| crystal | space group | theory | n(0) | clamped-ion dielectric permittivity ε(∞) | refractive index n (λ = 589 nm) | static electronic birefringence | birefringence at a wavelength of 589 nm | E_onset (direct absorption, α = 1/μm) [eV] |
|---|---|---|---|---|---|---|---|---|
| Mo(PO4)F | C2/m | r2SCAN+U shifted to the HSE06 gap | 1.86 | 3.47 | 1.97 | 0.214 | 0.298 | 2.22 |